First-principles data

At the r2SCAN meta-GGA level, orthorhombic Fe3Pd4Pt (Pmma, No. 51) shows a DOS at EF with SOC of 0.45 per eV per atom.

At the r2SCAN meta-GGA level, triclinic AmFrO8S2 (P-1, No. 2) shows an enthalpy of formation of -2.09 eV/atom.

According to HSE06 hybrid DFT, CuSc5S4 (C2/m) has a theoretical VBM–CBM gap of 0.00 eV.

At the r2SCAN meta-GGA level, tetragonal Al2GaSc3 (P4/mmm, No. 123) shows a colour parameter L* of 82, an a* of 0.00, a CIELAB b* of 4 and a CIELAB chroma C* of 4.

According to r2SCAN meta-GGA, monoclinic Ag3Al2Au8 (P2/m, No. 10) has an absorption cross section per particle volume (C_abs/V) for a small sphere immersed in water, 400 to 700 nm of 26 μm²/μm³ and an absorption cross section per particle volume (C_abs/V) for a small sphere immersed in water, 700 to 1350 nm of 2.0 μm²/μm³.

According to r2SCAN meta-GGA, tetragonal AuCu4Pt3 (I4/mmm, No. 139) has a Pt 5d partial density of states at the Fermi level per eV per Pt atom of 0.41, a Cu 3d partial density of states at the Fermi level per eV per Cu atom of 0.17 and an Au 5d partial density of states at the Fermi level per eV per Au atom of 0.13.

At the r2SCAN meta-GGA level, tetragonal Al2Cu9Ga (P4/mmm, No. 123) shows a g(EF) of 0.29 per eV per atom.

According to r²SCAN+rVV10, triclinic C13H10ClNO (P-1, No. 2) has a Pugh's ductility index (B/G) of 1.78, a longitudinal sound velocity of 3.97 km/s, a shear sound velocity of 2.25 km/s, an average sound velocity of 2.50 km/s, a characteristic Debye temperature Θ of 349 K and a κph,min of 1.0 W/m-K.

According to HSE06 hybrid DFT, tetragonal Ag2BaF8 (I422, No. 97) has a theoretical VBM–CBM gap of 3.76 eV.

According to r2SCAN meta-GGA, Y7In3N2 (Cmmm) (remark: metallic, and in good metals electrons carry most of the heat) has a Pugh's ductility index (B/G) of 1.49, a longitudinal sound velocity of 4.97 km/s, a shear sound velocity of 2.96 km/s, an average sound velocity of 3.28 km/s, a characteristic Debye temperature Θ of 342 K and a κph,min of 0.74 W/m-K.

At the r2SCAN meta-GGA level, rhombohedral AlGa12Zn7 (R-3, No. 148) shows a ρ × λ (worst axis) of 12.7 ×10⁻¹⁶ Ω m².

Experimentally, CdS (P63mc) has a pressure slope of the gap of 45 meV/GPa. Experimentally, CdS (greenockite, P63mc) has a bulk modulus of 62.7 GPa (single crystal, 298 K, adiabatic). According to r²SCAN+rVV10, rhombohedral cadmium(II) sulfide (R3m, No. 160) has a slope of Eg versus pressure of 36.4 meV/GPa, a theoretical derivative of the band gap with respect to ln V of -2.30 eV, a theoretical dE_g^dir/d ln V of -2.30 eV and a bulk modulus B of 63.1 GPa.

At the r²SCAN+rVV10 level, C9H12N2O5 (C2) shows a dNN(H–N) of 1.02 Å, a dNN(H–O) of 1.04 Å, a dNN(C–H) of 1.09 Å and a dNN(C–O) of 1.23 Å.

According to r2SCAN meta-GGA, Cr2MnIrN (Pmm2) has a dNN(Cr–N) of 1.94 Å, a dNN(Mn–N) of 1.96 Å and a dNN(Mn–Ir) of 2.68 Å.

According to r2SCAN meta-GGA, cubic AuInNi2 (Fm-3m, No. 225) has a Ni 3d partial density of states at the Fermi level per eV per Ni atom of 0.73, an Au 5d partial density of states at the Fermi level per eV per Au atom of 0.11, an In 5s partial density of states at the Fermi level per eV per In atom of 0.051 and an In 5p partial density of states at the Fermi level per eV per In atom of 0.35.

According to r²SCAN+U+rVV10, Rb2MgVBr6 (R-3m) has a mean Rb Bader volume of 29.5 Å^3, a mean Mg Bader volume of 5.7 Å^3, a mean V Bader volume of 12.0 Å^3 and a mean Br Bader volume of 37.1 Å^3.